DFT-r2SCAN run on K2PtAs2 (Cmcm), without spin polarization finished: mass density = 5.00 g/cc, cohesive energy Ec = 3.25 eV/atom
DFT-PBE run on TiNb2MoN4 (R-3m) finished: bulk elastic modulus = 311 GPa
DFT-r2SCAN run on SrFe2S4 (I4/m) finished: max. atomic moment = 3.22 Bohr magnetons, saturation magnetic polarisation Js = 0.00 T
r²SCAN+rVV10 run on Mg2CdAs2 (Cm) finished: mass density = 4.77 g/cc, E_hull (compound itself excluded from the hull) = 43 meV per atom, cohesive energy Ec = 2.74 eV/atom
r²SCAN+U run on Mg3MnO4 (I4/mmm) finished: calculated minimum direct band gap = 3.12 eV
DFT-r2SCAN run on Cs2Rh3Hg2Pb5 (P6/mmm) finished: ΔHf = -0.22 eV/atom
r²SCAN+rVV10 run on Rb2Mn3SnAs4 (Cm) finished: energy by which FM order is favored over the best competing order = -336 meV per magnetic atom
r²SCAN+rVV10 run on Cs2Be2PtSe4 (C2/m), no spin finished: average volume per atom = 25.2 A^3/atom
DFT-r2SCAN run on ScVAl4 (F-43m) finished: rigidity modulus = 85 GPa, E-modulus = 197 GPa
r²SCAN+rVV10 run on In3TaS2 (P-6m2) finished: ΔHf = -0.67 eV/atom
DFT-r2SCAN run on Ta4Ir3Pd (P4/mmm) finished: ΔHf = -0.57 eV/atom
PBE0 run on SrTiF6 (R-3) finished: ΔHf = -3.80 eV/atom